Ti3Sn7O20 (titanium tin oxide) (space group Cmmm, #65), N substitutional on O, Wyckoff position 4h (0.19, 0, 0.5), at the chemical potential limit most favourable to the defect
functional: r²SCAN with HSE06 band edges
defect formation energy E^f for a mid-gap Fermi level: 2.76 eV

half-Heusler RuSbTa, (111)-oriented surface, terminated by Sb over Ru
functional: r2SCAN
work function Φ: 4.67 eV

Zr6Fe0.25Pt0.75Sb2 (space group P-62m, #189), random alloy
functional: r2SCAN
average zirconium–iron nearest-neighbour (NN) separation: 2.57 Å
average zirconium–platinum nearest-neighbour (NN) separation: 2.71 Å

Zn2SnSe4 (zinc tin selenide) (space group I-4, #82), Li substitutional on Zn, under growth conditions most conducive to the defect, on the 2a site at (0, 0, 0)
functional: r²SCAN+rVV10 with HSE06 band edges
defect formation energy at the valence band maximum (q = 0): 1.09 eV
defect formation energy at the valence band maximum (q = -1): 1.16 eV

ErFMoO4 (space group P21/c, #14), Er monovacancy
functional: r²SCAN with HSE06 band edges
N_unpaired (excluding 4f, q = +2): 1
N_unpaired (excluding 4f, q = +1): 0.00
N_unpaired (excluding 4f, q = -1): 0.00
N_unpaired (excluding 4f, q = -2): 1
N_unpaired (excluding 4f, q = -3): 0.00

Al2C3N6 (space group R-3c, #167), Al-on-N antisite defect
functional: r²SCAN with HSE06 band edges
remark: further charges may be stable
no. of unpaired e⁻ (charge -2): 0.00

MgCd2ZnTe4 (magnesium cadmium zinc telluride) (space group I-4, #82), (001)-oriented surface, terminated by Cd (out of MgCd) over 2 Te, from the bulk band edges
functional: HSE06
conduction band minimum below the vacuum level: 3.48 eV

Ga2Se5 (gallium selenide) (space group C2/m, #12), (001)-oriented surface, terminated by half a plane of Se over Se and GaSe, from the bulk band edges
functional: HSE06
ionisation energy: 5.94 eV

CuPt-ordered AsGa2P, O substitutional on P
functional: DD-RSH-CAM
remark: further charges may be stable
(+/−) defect level above the top of the valence band: 1.05 eV
(+/−) defect level below the bottom of the conduction band: 0.87 eV

CaBi2O4 (calcium bismuth oxide) (space group C2/c, #15), Bi-on-Ca antisite defect, 8f site at (0.21, 0.21, 0.34), most favorable growth conditions for the defect
functional: r²SCAN with HSE06 band edges
remark: further charges may be stable
defect formation energy at the valence band maximum (q = +1): -2.31 eV

Na5Nd4Si4O16F (space group I-4), Al on Si's site, in the growth that favours it most
functional: r²SCAN with HSE06 band edges
defect formation energy E^f for a mid-gap Fermi level: 0.07 eV

TlYI4 (thallium yttrium iodide) (space group C2/m, #12)
functional: r²SCAN+rVV10
E_f: -1.29 eV atom⁻¹

La2CuGaSe5 (lanthanum copper gallium selenide) (space group Cmc21, #36), Ga-on-Cu antisite defect
functional: r²SCAN+rVV10 with HSE06 band edges
remark: further charges may be stable
(2+/+) defect level above the top of the valence band: 0.96 eV
(2+/+) defect level below the bottom of the conduction band: 0.44 eV
(+/0) defect level above the top of the valence band: 1.18 eV
donor ionization energy (+/0): 0.22 eV

wurtzite aluminium nitride (space group P63mc, #186), complex of a Sc substitutional on Al and a native N interstitial
functional: r2SCAN
(2+/+) defect level above the top of the valence band: -0.01 eV
(+/0) defect level above the top of the valence band: 1.21 eV
acceptor ionization energy (0/−): 2.06 eV
(−/3−) defect level above the top of the valence band: 4.30 eV

Ba5Ir2O10 (barium iridium oxide) (space group C2221, #20), (010)-oriented surface, terminated by Ba (out of Ba3Ir2) over O, 4 O, Ba2Ir2 (out of Ba3Ir2) and 2 O, from the bulk band edges
functional: HSE06
conduction band minimum below the vacuum level: 2.58 eV

Zr3Sb (space group I-4), (100) surface, ending in Zr over Sb
functional: r2SCAN
work function Φ: 3.51 eV